Relaxed structures from a DFT study of interstitial Li at the Ga core of the perfect 60° dislocation in GaP (F-43m)

They can include metastable forms and reference structures, such as a clean host or a free molecule. Learned potentials proposed many of the starting structures, and made any amorphous part.

The defect in the dipole's cell (Ga288LiP288, charge -2, net moment 1 μB), relaxed in r2SCAN:
577
Lattice="18.2202 -18.9769 -0.8794 21.7806 18.9769 0.4988 0 0 15.4207" pbc="T T T"
P 23.819 -0.414 -0.191
Ga 25.963 0.448 -0.221
P 22.117 -3.566 0.008
Ga 17.616 -2.77 -0.01
Ga 24.336 -2.751 0.015
P 20.063 -6.725 0.145
Ga 22.281 -5.931 0.127
P 15.467 -3.611 0.069
P 19.858 -16.208 0.176
Ga 15.502 -15.426 0.229
Ga 22.144 -15.411 0.181
P 22.299 -13.038 0.212
Ga 17.859 -12.254 0.237
Ga 24.572 -12.273 0.233
P 17.901 -9.892 0.241
P 24.622 -9.876 0.212
Ga 20.116 -9.09 0.201
P 26.882 -6.638 0.19
Ga 15.631 -5.959 0.201
Ga 29.139 -5.733 0.25
P 29.181 -3.275 0.169
P 15.647 -13.065 0.293
Ga 26.877 -9.06 0.252
P 10.662 -0.666 0.263
Ga 13.519 -9.13 0.354
P 13.467 -6.8 0.357
Ga 11.185 -2.936 0.381
Ga 31.667 -2.637 0.416
P 11.324 -9.904 0.478
Ga 9.104 -6.141 0.585
P 38.924 -0.423 0.588
P 32.392 -0.347 0.556
Ga 34.652 0.404 0.596
P 6.882 -6.792 0.693
P 9.096 -3.851 0.703
Ga 4.987 -2.75 0.836
P 35.07 2.749 0.785
Ga 33.11 6.757 0.917
P 5.531 -0.43 1.027
Ga 7.875 0.297 1.04
Ga 1.193 0.421 0.985
Ga 30.882 3.809 0.97
P 30.886 6.108 1.024
P 8.491 2.631 1.105
Ga 28.664 9.867 1.13
Ga 29.158 0.823 1.189
Ga 10.911 3.321 1.234
P 10.879 5.778 1.213
P 13.131 9.088 1.232
P 26.453 9.134 1.248
P 28.703 3.102 1.25
P 24.331 5.945 1.34
Ga 13.125 6.663 1.286
Ga 26.494 6.805 1.261
P 19.872 9.075 1.335
Ga 15.391 9.874 1.296
Ga 22.089 9.881 1.318
P 22.147 12.245 1.332
P 15.456 12.262 1.284
Ga 17.727 13.032 1.333
Ga 24.36 13.074 1.299
P 15.618 2.726 1.422
Ga 24.481 3.59 1.414
P 17.691 5.91 1.37
Ga 19.91 6.708 1.374
P 17.933 15.398 1.375
P 24.538 15.428 1.367
Ga 20.216 16.212 1.396
P 13.859 -0.516 1.501
P 22.321 2.752 1.493
Ga 17.836 3.539 1.458
Ga 16.007 0.366 1.603
P 20.523 -0.422 1.703
Ga 22.697 0.402 1.706
P 27.189 -0.296 1.754
P 18.755 -3.575 1.939
Ga 20.944 -2.77 1.908
P 25.579 -3.498 1.983
Ga 14.344 -2.816 1.977
Ga 27.834 -2.609 2.021
P 16.55 -16.233 2.142
Ga 18.789 -15.407 2.114
Ga 21.191 -12.245 2.141
P 21.242 -9.873 2.13
Ga 23.483 -9.083 2.13
P 16.74 -6.749 2.129
P 23.449 -6.702 2.069
Ga 18.93 -5.936 2.065
Ga 25.687 -5.879 2.095
P 18.952 -13.042 2.157
Ga 14.581 -12.258 2.236
P 27.996 -9.911 2.198
Ga 16.8 -9.103 2.174
P 30.268 -6.61 2.206
P 14.606 -9.914 2.267
Ga 12.367 -6.042 2.301
Ga 32.565 -5.893 2.325
P 12.254 -3.722 2.287
Ga 10.22 -9.174 2.431
P 32.74 -3.519 2.353
Ga 35.085 -2.76 2.429
Ga 31.331 0.652 2.408
P 10.198 -6.866 2.486
P 35.659 -0.435 2.512
Ga 37.915 0.395 2.532
Ga 5.843 -5.972 2.643
P 5.934 -3.633 2.74
Ga 8.146 -2.975 2.67
Ga 34.066 3.613 2.732
P 31.87 2.917 2.845
P 34.161 5.949 2.821
P 2.222 -0.396 2.913
P 8.766 -0.707 2.993
Ga 4.509 0.412 2.951
P 5.014 2.752 2.987
Ga 7.365 3.476 3.026
P 7.465 5.875 3.047
Ga 29.791 6.815 2.99
P 29.767 9.13 3.036
Ga 9.75 6.633 3.12
Ga 12.008 9.935 3.139
P 12.17 2.611 3.201
P 14.3 5.888 3.238
P 27.597 6.06 3.176
P 16.518 9.076 3.237
P 23.181 9.088 3.239
Ga 25.37 9.923 3.179
P 25.408 12.263 3.212
Ga 12.619 0.239 3.32
Ga 14.407 3.496 3.309
Ga 27.679 3.732 3.267
P 21.033 5.918 3.308
Ga 16.542 6.694 3.282
Ga 23.228 6.728 3.269
Ga 18.76 9.864 3.26
P 18.827 12.235 3.263
Ga 21.067 13.041 3.267
P 21.27 15.404 3.318
Ga 23.514 16.242 3.309
P 18.999 2.746 3.41
P 25.57 2.809 3.365
Ga 21.191 3.555 3.4
P 17.183 -0.431 3.576
Ga 19.357 0.389 3.585
Ga 26.006 0.486 3.645
P 23.866 -0.411 3.672
Ga 17.613 -2.773 3.844
P 15.464 -3.615 3.923
P 22.121 -3.562 3.863
Ga 24.344 -2.754 3.877
Li 28.996 0.582 3.939
P 19.86 -16.207 4.034
Ga 22.145 -15.411 4.038
P 20.064 -6.724 4
P 26.881 -6.64 4.046
Ga 22.282 -5.93 3.982
P 29.175 -3.275 4.021
Ga 15.491 -15.43 4.08
P 15.645 -13.068 4.147
P 22.3 -13.038 4.068
Ga 17.857 -12.256 4.092
Ga 24.572 -12.273 4.088
P 17.901 -9.893 4.096
P 24.622 -9.877 4.068
Ga 20.116 -9.09 4.056
Ga 26.877 -9.061 4.108
Ga 15.627 -5.964 4.056
Ga 29.137 -5.733 4.102
P 10.662 -0.666 4.119
Ga 13.511 -9.14 4.21
P 13.463 -6.808 4.212
Ga 11.185 -2.935 4.236
P 11.317 -9.924 4.333
Ga 31.658 -2.635 4.263
P 32.319 -0.334 4.311
Ga 9.104 -6.139 4.44
Ga 34.605 0.405 4.417
P 6.882 -6.789 4.547
P 38.932 -0.425 4.459
P 9.096 -3.849 4.558
P 35.055 2.747 4.635
Ga 4.986 -2.751 4.692
Ga 1.196 0.422 4.848
Ga 30.856 3.735 4.835
Ga 33.094 6.732 4.775
P 5.527 -0.43 4.883
Ga 7.873 0.296 4.895
P 30.875 6.051 4.883
P 8.49 2.631 4.96
Ga 28.662 9.872 4.984
Ga 10.91 3.321 5.089
P 10.879 5.778 5.069
Ga 13.124 6.664 5.142
Ga 26.484 6.827 5.094
P 13.131 9.089 5.089
P 26.448 9.149 5.09
P 15.456 12.262 5.145
P 28.742 2.866 5.164
P 17.693 5.911 5.226
P 24.33 5.942 5.194
Ga 19.913 6.707 5.23
P 19.873 9.075 5.191
Ga 15.39 9.875 5.155
Ga 22.091 9.881 5.172
P 22.147 12.244 5.187
Ga 17.726 13.031 5.192
Ga 24.361 13.068 5.156
P 17.934 15.396 5.237
P 24.537 15.425 5.223
P 15.621 2.726 5.277
P 22.31 2.75 5.345
Ga 17.839 3.539 5.313
Ga 24.471 3.584 5.289
Ga 20.216 16.211 5.255
P 13.861 -0.515 5.357
P 20.513 -0.426 5.545
Ga 16.01 0.366 5.46
Ga 22.683 0.399 5.547
P 27.202 -0.339 5.639
P 18.752 -3.577 5.793
P 25.57 -3.516 5.844
Ga 14.344 -2.816 5.832
Ga 20.941 -2.773 5.762
P 23.442 -6.71 5.925
Ga 18.929 -5.937 5.919
Ga 27.829 -2.639 5.891
P 16.539 -16.235 5.995
Ga 18.781 -15.41 5.968
P 18.948 -13.045 6.012
Ga 21.188 -12.248 5.996
P 21.238 -9.877 5.986
Ga 16.799 -9.103 6.028
Ga 23.479 -9.089 5.985
P 16.739 -6.749 5.983
Ga 25.679 -5.89 5.953
Ga 14.582 -12.258 6.09
P 14.606 -9.914 6.122
P 27.997 -9.909 6.054
P 30.265 -6.601 6.063
P 12.255 -3.722 6.142
Ga 12.367 -6.043 6.155
Ga 32.56 -5.879 6.181
P 32.732 -3.5 6.21
Ga 10.219 -9.174 6.283
P 10.199 -6.866 6.34
Ga 35.075 -2.751 6.283
Ga 31.45 0.582 6.281
P 35.609 -0.422 6.358
Ga 37.88 0.395 6.382
Ga 5.843 -5.974 6.499
Ga 8.145 -2.976 6.525
Ga 29.096 0.735 6.531
P 5.934 -3.634 6.595
Ga 34.066 3.611 6.594
P 31.885 2.893 6.712
P 34.164 5.948 6.678
P 8.765 -0.708 6.848
P 2.223 -0.397 6.773
Ga 4.51 0.412 6.809
P 5.015 2.752 6.844
Ga 29.786 6.812 6.832
Ga 7.365 3.477 6.882
P 7.466 5.876 6.903
P 29.768 9.128 6.885
Ga 27.655 3.787 7.038
P 27.578 6.098 7.001
Ga 9.75 6.635 6.975
Ga 12.007 9.941 6.995
Ga 25.376 9.911 7.039
P 12.171 2.61 7.055
P 14.301 5.887 7.093
Ga 16.542 6.694 7.138
Ga 23.232 6.729 7.123
P 16.519 9.075 7.093
P 23.182 9.087 7.095
Ga 18.76 9.865 7.116
P 18.826 12.235 7.12
P 25.41 12.254 7.069
Ga 21.066 13.04 7.122
Ga 12.619 0.238 7.174
P 25.58 2.776 7.208
Ga 14.407 3.495 7.163
P 21.037 5.916 7.165
P 21.268 15.403 7.177
Ga 23.513 16.243 7.164
P 19 2.745 7.267
Ga 21.193 3.552 7.259
P 17.191 -0.429 7.433
Ga 19.369 0.389 7.442
P 23.797 -0.423 7.513
Ga 25.95 0.419 7.495
P 22.11 -3.572 7.718
Ga 17.615 -2.771 7.7
Ga 24.327 -2.756 7.728
Ga 22.277 -5.936 7.837
P 15.466 -3.612 7.779
P 19.855 -16.209 7.888
Ga 15.489 -15.431 7.939
Ga 22.142 -15.412 7.893
P 22.298 -13.039 7.923
Ga 17.855 -12.257 7.947
Ga 24.571 -12.274 7.944
P 24.621 -9.877 7.923
Ga 20.113 -9.094 7.911
P 20.059 -6.729 7.855
P 26.881 -6.639 7.902
Ga 15.63 -5.96 7.911
P 29.177 -3.267 7.883
P 15.644 -13.07 8.003
P 17.899 -9.895 7.951
Ga 26.876 -9.059 7.964
Ga 29.135 -5.721 7.963
P 10.663 -0.667 7.973
Ga 13.517 -9.132 8.064
P 13.466 -6.802 8.067
Ga 11.185 -2.937 8.091
Ga 31.67 -2.601 8.13
P 11.323 -9.909 8.188
Ga 9.104 -6.142 8.294
P 38.909 -0.421 8.311
P 32.343 -0.314 8.264
Ga 34.6 0.395 8.308
P 6.882 -6.795 8.402
P 9.096 -3.852 8.412
Ga 4.987 -2.75 8.546
P 35.06 2.74 8.495
Ga 33.104 6.752 8.626
P 5.531 -0.431 8.738
Ga 1.183 0.421 8.702
Ga 30.872 3.783 8.678
P 30.885 6.089 8.732
Ga 7.875 0.297 8.75
P 8.491 2.632 8.815
Ga 28.664 9.864 8.838
Ga 10.912 3.322 8.944
P 10.88 5.778 8.924
P 13.131 9.09 8.943
Ga 29.051 0.838 9.01
P 28.683 3.127 8.993
P 24.334 5.937 9.048
Ga 13.125 6.665 8.996
Ga 26.497 6.798 8.965
P 19.873 9.074 9.045
P 26.455 9.128 8.954
Ga 15.389 9.879 9.009
Ga 22.09 9.88 9.026
P 22.147 12.244 9.042
P 15.452 12.269 8.999
Ga 17.724 13.036 9.047
Ga 24.361 13.071 9.007
P 15.62 2.726 9.132
Ga 24.484 3.579 9.124
P 17.693 5.91 9.08
Ga 19.912 6.707 9.083
P 17.925 15.403 9.092
P 24.538 15.426 9.076
Ga 20.209 16.213 9.11
P 13.861 -0.515 9.211
P 22.319 2.748 9.203
Ga 17.838 3.538 9.168
Ga 16.01 0.366 9.313
P 20.519 -0.424 9.414
Ga 22.693 0.398 9.419
P 27.114 -0.31 9.478
P 18.752 -3.577 9.649
Ga 20.941 -2.772 9.619
P 25.57 -3.504 9.693
Ga 14.344 -2.816 9.687
Ga 27.818 -2.59 9.728
Ga 18.783 -15.41 9.824
P 21.239 -9.876 9.841
Ga 23.479 -9.086 9.84
P 16.739 -6.75 9.839
P 23.444 -6.707 9.78
Ga 18.929 -5.937 9.775
Ga 25.68 -5.88 9.805
P 16.542 -16.236 9.852
P 18.949 -13.045 9.867
Ga 14.578 -12.26 9.944
Ga 21.188 -12.247 9.851
P 27.996 -9.91 9.909
Ga 16.798 -9.104 9.884
P 30.265 -6.606 9.917
P 14.605 -9.915 9.977
Ga 12.367 -6.042 10.011
Ga 32.559 -5.879 10.04
P 12.255 -3.721 9.997
Ga 10.22 -9.173 10.139
P 32.724 -3.502 10.074
Ga 35.068 -2.754 10.145
Ga 31.192 0.646 10.147
P 10.199 -6.865 10.196
P 35.612 -0.426 10.236
Ga 37.882 0.395 10.252
Ga 5.844 -5.973 10.352
P 5.935 -3.633 10.449
Ga 8.147 -2.975 10.379
Ga 34.051 3.607 10.437
P 34.159 5.946 10.529
P 2.222 -0.398 10.623
P 31.863 2.899 10.557
P 8.768 -0.707 10.702
Ga 4.509 0.411 10.661
P 5.014 2.752 10.698
Ga 7.365 3.476 10.736
Ga 29.787 6.813 10.692
P 29.768 9.129 10.744
P 7.465 5.875 10.758
Ga 9.75 6.634 10.83
Ga 12.007 9.939 10.849
P 12.171 2.611 10.911
P 14.301 5.888 10.948
P 27.586 6.083 10.899
P 16.519 9.076 10.946
P 23.183 9.087 10.948
Ga 25.372 9.922 10.885
P 25.409 12.261 10.919
Ga 12.621 0.239 11.029
Ga 14.408 3.496 11.018
Ga 27.658 3.761 10.962
P 21.034 5.918 11.018
Ga 16.543 6.694 10.992
Ga 23.23 6.727 10.975
Ga 18.761 9.864 10.97
P 18.827 12.235 10.973
Ga 21.067 13.04 10.976
P 21.269 15.403 11.028
Ga 23.514 16.24 11.018
P 19 2.746 11.121
P 25.567 2.805 11.08
Ga 21.193 3.555 11.109
P 17.184 -0.43 11.289
Ga 19.359 0.389 11.297
P 23.856 -0.4 11.39
Ga 26.012 0.48 11.36
P 15.465 -3.613 11.634
P 22.119 -3.562 11.574
Ga 17.614 -2.772 11.555
Ga 24.338 -2.742 11.58
P 19.859 -16.208 11.743
Ga 22.144 -15.412 11.748
P 20.063 -6.724 11.71
Ga 22.281 -5.929 11.692
P 29.161 -3.279 11.727
Ga 15.487 -15.431 11.79
P 22.299 -13.038 11.778
Ga 17.856 -12.256 11.801
Ga 24.571 -12.274 11.798
P 17.9 -9.894 11.806
P 24.621 -9.878 11.778
Ga 20.116 -9.091 11.766
Ga 26.875 -9.061 11.818
P 26.878 -6.641 11.755
Ga 15.628 -5.962 11.766
Ga 29.131 -5.73 11.811
P 10.664 -0.665 11.829
P 15.643 -13.068 11.857
Ga 13.515 -9.136 11.919
P 13.464 -6.804 11.922
Ga 11.187 -2.934 11.947
P 11.32 -9.916 12.043
Ga 31.623 -2.62 11.984
Ga 9.105 -6.138 12.15
P 32.219 -0.3 12.063
Ga 34.541 0.411 12.143
P 38.929 -0.426 12.164
P 6.883 -6.786 12.257
P 9.097 -3.848 12.268
P 35.048 2.748 12.343
Ga 4.987 -2.751 12.401
Ga 30.878 3.762 12.524
Ga 33.1 6.742 12.48
P 5.53 -0.431 12.591
Ga 7.875 0.296 12.604
Ga 1.195 0.421 12.555
P 30.881 6.072 12.591
P 8.491 2.631 12.67
Ga 28.663 9.875 12.692
Ga 10.911 3.321 12.799
P 10.879 5.778 12.779
Ga 26.475 6.847 12.808
P 13.131 9.089 12.797
P 26.446 9.164 12.806
P 28.743 2.96 12.864
P 17.693 5.911 12.935
P 24.328 5.948 12.907
Ga 13.125 6.664 12.852
Ga 19.913 6.707 12.939
P 19.874 9.074 12.9
Ga 15.39 9.875 12.863
Ga 22.092 9.88 12.881
P 22.148 12.243 12.896
P 15.456 12.263 12.852
Ga 17.727 13.031 12.901
Ga 24.363 13.067 12.865
P 17.932 15.396 12.945
P 24.539 15.423 12.932
P 15.621 2.727 12.988
Ga 17.839 3.539 13.023
Ga 24.468 3.59 12.992
Ga 20.215 16.21 12.964
P 13.862 -0.514 13.068
P 22.309 2.753 13.059
Ga 16.01 0.367 13.171
P 20.512 -0.424 13.264
P 27.178 -0.33 13.338
Ga 22.682 0.402 13.259
P 18.754 -3.576 13.504
P 25.573 -3.506 13.549
Ga 14.345 -2.815 13.543
Ga 20.942 -2.77 13.472
P 23.445 -6.706 13.635
Ga 18.93 -5.935 13.63
Ga 27.834 -2.63 13.595
P 16.541 -16.234 13.703
Ga 18.783 -15.409 13.677
P 18.949 -13.044 13.722
Ga 21.189 -12.246 13.706
P 21.24 -9.875 13.696
Ga 16.801 -9.101 13.739
Ga 23.48 -9.086 13.695
P 16.74 -6.747 13.694
Ga 25.682 -5.884 13.659
Ga 14.587 -12.253 13.8
P 14.608 -9.91 13.832
P 27.997 -9.91 13.764
P 30.265 -6.605 13.769
Ga 12.369 -6.04 13.866
Ga 32.561 -5.883 13.889
P 12.256 -3.72 13.853
P 32.731 -3.502 13.911
Ga 29.073 0.841 13.868
Ga 10.222 -9.169 13.993
Ga 35.076 -2.753 13.991
P 10.2 -6.862 14.051
P 35.608 -0.421 14.054
Ga 37.884 0.396 14.086
Ga 31.478 0.65 14.097
Ga 5.844 -5.973 14.21
Ga 8.146 -2.975 14.236
P 5.934 -3.633 14.305
Ga 34.09 3.625 14.302
P 31.895 2.945 14.425
P 34.168 5.958 14.388
P 2.229 -0.398 14.477
Ga 4.513 0.411 14.516
Ga 29.79 6.826 14.54
P 8.765 -0.708 14.558
P 5.016 2.752 14.553
Ga 7.366 3.477 14.591
P 7.466 5.876 14.613
P 29.77 9.139 14.596
Ga 27.654 3.824 14.743
P 27.577 6.126 14.718
Ga 9.75 6.634 14.685
Ga 12.008 9.939 14.704
P 12.17 2.611 14.766
P 14.301 5.887 14.803
Ga 16.542 6.693 14.847
Ga 23.229 6.734 14.834
P 16.52 9.074 14.801
P 23.181 9.091 14.807
Ga 18.761 9.863 14.825
Ga 25.373 9.918 14.754
P 18.828 12.232 14.828
P 25.41 12.259 14.782
Ga 21.068 13.038 14.831
Ga 12.618 0.238 14.885
P 25.585 2.799 14.92
Ga 14.407 3.495 14.873
P 21.035 5.919 14.876
P 21.272 15.401 14.883
Ga 23.516 16.241 14.872
P 18.999 2.747 14.979
Ga 21.191 3.555 14.969
P 17.189 -0.428 15.146
Ga 19.366 0.391 15.155
